First-principles data

[HSE06] rutile TiO₂, Fᵢ, μ_i = μ_i(pure element) for every species (remark: a lower state may be missing; the guest may have taken a host atom's site; not checked against measurements): ΔH_f (E_F = E_VBM + E_g/2) = 0.12 eV, q minimizing the formation energy E_f(q) at E_F = E_g/2 above the VBM = 1 e, defect formation energy ΔH_D,q (q = +1, E_F = E_V) = -1.59 eV